DFT results

DD-PBE0 run on nitrogen incorporated in place of oxygen in an amorphous oxide of In, Ga and Zn in the atomic ratio 2:1:1, O site, original bond lengths 1.94 Å (Zn) and 2.12, 2.14, 2.19 Å (In) (remark: a learned potential made the glass; not checked against measurements, and a related check on crystals missed; a single hole may be bound too weakly; one site in one model) finished: U_eff = -0.63 eV
HSE06 (relaxed in HSE06) run on a-Ga2O3:O_i, peroxo species when q = 0, r(O–Ga) = 1.88, 2.08 Å and, for the partner atom, r(O′–Ga) = 1.88, 2.01 Å (remark: a learned potential made the glass; not checked against measurements, and a related check on crystals missed; one site in one model; a lower form of another sort isn't counted) finished: U_eff = -0.85 eV
r2SCAN run on substitutional N on the O site in amorphous In-Zn-O (In:Zn = 1:1), site: O, original neighbors: Zn 1.93 Å, Zn 1.95 Å, In 2.05 Å, Zn 2.18 Å (remark: a learned potential made the glass; not checked against measurements, and a related check on crystals missed; a single hole may be bound too weakly; one site in one model; in a larger cell the conduction band may take its electrons) finished: U_eff = 0.36 eV
HISS run on an interstitial O2 molecule in amorphous In-Ga-Zn oxide (In:Ga:Zn = 3:2:1), at a site beside a void where it rests at charge 0 as a triplet O2 molecule, with O bonded to no metal, and O bonded to no metal (remark: a learned potential made the glass; not checked against measurements, and a related check on crystals missed; one site in one model) finished: U_eff = 0.05 eV
r2SCAN run on an interstitial O2 molecule in amorphous In-Ga-Zn oxide (In:Ga:Zn = 1:4:1), at a site beside a void where it rests at charge 0 as a triplet O2 molecule, with O bonded to no metal, and O bonded to no metal (remark: a learned potential made the glass; not checked against measurements, and a related check on crystals missed; one site in one model) finished: U_eff = 0.19 eV
HSE06 (relaxed in HSE06) run on a-In2O3:O_i, peroxo species when q = 0, r(O–In) = 2.12, 2.20 Å and, for the partner atom, r(O′–In) = 2.17, 2.21 Å (remark: a learned potential made the glass; not checked against measurements, and a related check on crystals missed; one site in one model) finished: U_eff = -0.75 eV
TASK run on H_i near the a-ZrO2/a-Al2O3 interface, 2.7 Å from interface 1 in a-Al2O3, bonded to 1 O for q = +1 and to 1 Al for q = -1 (remark: one site in one model; the same calculation in HSE06 missed its lab check) finished: Hubbard U of the defect level, U_eff, with q = 0 as the middle charge state = -3.53 eV
HISS run on V_O near the nitrided SiO2/polar-face 4H-SiC interface, 0.6 Å into the amorphous SiO2 from interface 2, the C face, (000-1), of 4H-SiC against nitrided SiO2, at a site bonded to 1 C + 1 Si (remark: one site in one model; the same calculation in HSE06 missed its lab check) finished: Hubbard U of the defect level, U_eff, with q = -1 as the middle charge state = -1.34 eV
HSE06 run on oxygen vacancy (V_O) close to the interface between amorphous SiO2 and amorphous InGaZnO4, d = 0.7 Å from interface 2 into a-InGaZnO4, first shell 1 In / 1 Si / 1 Zn (remark: one site in one model; a lower structure may be missing; this method missed its lab check) finished: Hubbard U of the defect level, U_eff, with q = +1 as the middle charge state = -0.50 eV
DD-PBE0 run on N on O's site in amorphous In-Ga oxide (In:Ga = 1:5), at an O site originally bonded to Ga at 1.84 Å, Ga at 1.84 Å, Ga at 1.92 Å (remark: a learned potential made the glass; not checked against measurements, and a related check on crystals missed; a single hole may be bound too weakly; one site in one model; includes a lasting rearrangement of the glass) finished: U_eff = -0.23 eV
HISS run on N on O's site in amorphous In-Ga-Zn oxide (In:Ga:Zn = 4:2:3), at an O site originally bonded to Ga at 1.85 Å, In at 2.09 Å, In at 2.14 Å (remark: a learned potential made the glass; not checked against measurements, and a related check on crystals missed; a single hole may be bound too weakly; one site in one model; includes a lasting rearrangement of the glass) finished: U_eff = 1.28 eV
HSE06 (relaxed in HSE06) run on holes self-trapped as a peroxide in the +2 charge state in amorphous indium zinc oxide (In:Zn atomic ratio 1:5), at most a few Å from an O site at E_VBM, starting coordination 4 × Zn (r = 1.94, 1.99, 2.03, 2.06 Å) (remark: a learned potential made the glass; not checked against measurements, and a related check on crystals missed; one site in one model; includes a lasting rearrangement of the glass) finished: U_eff = -0.74 eV
HSE06 (relaxed in HSE06) run on N on O's site in amorphous InGaZnO4 of low density (5.53 g/cm³), at an O site originally bonded to Ga at 1.88 Å, Zn at 1.96 Å, Zn at 2.03 Å, Zn at 2.12 Å (remark: a learned potential made the glass; not checked against measurements, and a related check on crystals missed; one site in one model; includes a lasting rearrangement of the glass) finished: U_eff = -0.83 eV
DD-PBE0 run on substitutional N on the O site in amorphous In-Zn-O (In:Zn = 2:1), O site originally coordinated by Zn (1.90 Å) and two In (2.05 and 2.08 Å) (remark: a learned potential made the glass; not checked against measurements, and a related check on crystals missed; a single hole may be bound too weakly; one site in one model; includes a lasting rearrangement of the glass) finished: U_eff = -0.29 eV
HSE06 run on Si dangling bond backed by two Si and one Ge near the interface of the HfO2/SiO2 stack on Si0.5Ge0.5(001) strained to Si, Si0.5Ge0.5 side of interface 4, the lower (001) face of Si0.5Ge0.5 against SiO2, 0.6 Å in (remark: one site in one model; this method failed its lab check on Si and SiC) finished: Hubbard U of the defect level, U_eff, with q = 0 as the middle charge state = 0.66 eV
TASK run on an O vacancy near the interface of monoclinic ZrO2(001) on amorphous SiO2, 4.9 Å into the amorphous SiO2 from interface 1, at a site bonded to 2 Si (remark: one site in one model; the same calculation in HSE06 missed its lab check) finished: Hubbard U of the defect level, U_eff, with q = +1 as the middle charge state = -0.51 eV
r2SCAN run on a-In-Ga-O (In:Ga = 2:1) containing an O_i defect, at a site where it rests at charge 0 as a peroxide ion, with O bonded to Ga at 2.02 Å, Ga at 2.02 Å, In at 2.30 Å, and O bonded to In at 2.20 Å, In at 2.21 Å (remark: a learned potential made the glass; not checked against measurements, and a related check on crystals missed; a single hole may be bound too weakly; one site in one model) finished: U_eff = -0.50 eV
HSE06 run on interstitial H near the interface of SiO2 on Si(001) (model 3), 5.6 Å into the amorphous SiO2 from interface 1, bonded to 1 O at charge +1, bonded to 1 Si at charge -1 (remark: one site in one model; a lower state of another sort isn't counted; its depth differs with its charge; this method missed its lab check) finished: Hubbard U of the defect level, U_eff, with q = 0 as the middle charge state = -1.32 eV
r2SCAN run on amorphous indium gallium zinc oxide (In:Ga:Zn = 1:3:2 in atomic ratio) with interstitial oxygen, at a site where it rests at charge 0 as a peroxide ion, with O bonded to Ga at 1.87 Å, Zn at 2.13 Å, In at 2.46 Å, and O bonded to In at 2.18 Å, In at 2.26 Å (remark: a learned potential made the glass; not checked against measurements, and a related check on crystals missed; a single hole may be bound too weakly; one site in one model) finished: U_eff = -0.31 eV
HSE06 (relaxed in HSE06) run on holes self-trapped as a peroxide in the +2 charge state in amorphous indium gallium oxide (In:Ga atomic ratio 3:1), within a few Å of an O site at EV, initially d(O–Ga) = 2.03 Å and d(O–In) = 2.08, 2.08 Å (remark: a learned potential made the glass; not checked against measurements, and a related check on crystals missed; one site in one model) finished: U_eff = -0.67 eV
HISS run on substitutional N on the O site in amorphous In-Zn-O (In:Zn = 5:1), O site, d(Zn–O) = 1.86, 1.98 Å and d(In–O) = 2.04 Å in the defect-free cell (remark: a learned potential made the glass; not checked against measurements, and a related check on crystals missed; a single hole may be bound too weakly; one site in one model) finished: U_eff = 1.11 eV
HSE06 (relaxed in HSE06) run on nitrogen incorporated in place of oxygen in an amorphous oxide of In, Ga and Zn in the atomic ratio 2:2:1, O site originally coordinated by Ga (1.86 Å) and two In (2.09 and 2.23 Å) (remark: a learned potential made the glass; not checked against measurements, and a related check on crystals missed; one site in one model; includes a lasting rearrangement of the glass) finished: U_eff = 0.32 eV
HSE06 run on O-O dimer formed by self-trapped holes (peroxide, defect charge +2) in an amorphous oxide with cation ratio In:Ga:Zn = 1:3:6, within a few Å of a VBM O site, initial bonds: O–Zn 1.87 Å, O–Zn 1.91 Å, O–Zn 1.92 Å (remark: a learned potential made the glass; not checked against measurements, and a related check on crystals missed; a single hole may be bound too weakly; one site in one model) finished: U_eff = -0.01 eV
HSE06 (relaxed in HSE06) run on self-trapped holes (a peroxide at charge +2) in amorphous In-Ga-Zn oxide (In:Ga:Zn = 3:1:2), on atoms within a few Å of an O site at the top of the valence band, originally bonded to Zn at 1.96 Å, In at 2.05 Å, In at 2.07 Å (remark: a learned potential made the glass; not checked against measurements, and a related check on crystals missed; one site in one model) finished: U_eff = -0.41 eV
HISS run on near-interface Si dangling bond with three Si back-bonds at Al2O3/Si(001), 0.9 Å deep in Si, interface 1, top Al2O3/Si(001) interface (remark: one site in one model; the same calculation in HSE06 failed its lab check) finished: Hubbard U of the defect level, U_eff, with q = 0 as the middle charge state = 0.70 eV
HISS run on near-interface V_O, monoclinic HfO2(001) on amorphous SiO2, z = 4.8 Å into a-SiO2 (z = 0 at interface 1), bonding neighbors: 2 Si (remark: one site in one model; the same calculation in HSE06 missed its lab check) finished: Hubbard U of the defect level, U_eff, with q = +1 as the middle charge state = -0.71 eV
HSE06 run on holes self-trapped as a peroxide in the +2 charge state in amorphous indium gallium oxide (In:Ga atomic ratio 1:1), on atoms within a few Å of an O site at the top of the valence band, originally bonded to In at 2.00 Å, In at 2.04 Å (remark: a learned potential made the glass; not checked against measurements, and a related check on crystals missed; a single hole may be bound too weakly; one site in one model; includes a lasting rearrangement of the glass) finished: U_eff = -0.52 eV
r2SCAN run on interstitial O2 molecule in amorphous In-Ga-Zn oxide (In:Ga:Zn = 4:1:1), site next to a void, relaxing at q = 0 to triplet O2 with no O–metal bonds (remark: a learned potential made the glass; not checked against measurements, and a related check on crystals missed; one site in one model) finished: U_eff = -0.25 eV
HISS run on N vacancy close to the Si(001)/Si4O5N2 interface, z = 4.1 Å into a-Si4O5N2 (z = 0 at interface 1), bonding neighbors: 3 Si (remark: one site in one model; the defect moves or rebonds away from this site; includes a wider rearrangement of the stack; the same calculation in HSE06 missed its lab check) finished: Hubbard U of the defect level, U_eff, with q = 0 as the middle charge state = -0.10 eV
r2SCAN run on amorphous indium gallium zinc oxide (In:Ga:Zn = 2:3:1 in atomic ratio) with interstitial oxygen, at a site where it rests at charge 0 as a peroxide ion, with O bonded to Ga at 1.95 Å, In at 2.11 Å, and O bonded to Ga at 2.09 Å, In at 2.17 Å, In at 2.27 Å (remark: a learned potential made the glass; not checked against measurements, and a related check on crystals missed; a single hole may be bound too weakly; one site in one model; a lower form of another sort isn't counted) finished: U_eff = -0.73 eV
r2SCAN run on a-In-Ga-O (In:Ga = 1:2) containing an O_i defect, peroxide-type site, coordination in charge state 0: O_a (Ga 1.93 Å, In 2.58 Å), O_b (In 2.09 Å, In 2.22 Å) (remark: a learned potential made the glass; not checked against measurements, and a related check on crystals missed; a single hole may be bound too weakly; one site in one model) finished: U_eff = -0.47 eV
TASK run on Si dangling bond back-bonded to two Si and one O near the interface of the ZrO2/SiO2/Si(001) stack, 0.5 Å above the lower Si(001)/SiO2 interface, in the Si, interface 4 (remark: one site in one model; the same calculation in HSE06 failed its lab check) finished: Hubbard U of the defect level, U_eff, with q = 0 as the middle charge state = 0.98 eV